DFT results

## orthorhombic Fe3CoPtNi3 (Fmmm)
PBEsol results
density of states within about 0.4 eV of the Fermi level: 0.930 states/eV per atom
spin polarisation near the Fermi level: -36.19 %
largest spin moment on one atom: 2.755 μB

## SnHgS2 (P-1), (110) surface, 9.2 Å film
HSEsol results
density of states within about 0.2 eV of the Fermi level: 0.134 states/eV per atom

## orthorhombic Y2Cu2Ga (Immm), (100) surface plane, 8.2 Å film
r2SCAN+SOC results
density of states within about 0.2 eV of the Fermi level: 0.828 states/eV per atom

## Ba3SrMg8 (P3m1)
r2SCAN+SOC results
density of states within about 0.4 eV of the Fermi level: 0.752 states/eV per atom

## CrFeNi6 (P4/mmm), neutral Fe-on-Cr antisite, 32-atom cell
PBEsol+DMFT results
largest lasting moment of a d shell in the paramagnet: 2.777 μB
largest instantaneous moment of a d shell: 3.270 μB

## orthorhombic CrCo2 (Cmcm)
WC results
density of states within about 0.2 eV of the Fermi level: 1.121 states/eV per atom

## Zr4PtGa3 (Pmm2), neutral Ga-on-Pt antisite, 32-atom cell
PBEsol results
mean outward shift of the defect site's first shell of neighbours: 0.033 Å
largest shift of a host atom: 0.074 Å

## hexagonal MoNi2 (P6/mmm), (10-11) surface plane, 10.2 Å film
GAM results
remark: doubtful: it includes the strain energy of another functional's geometry
surface energy: 2.7 J/m²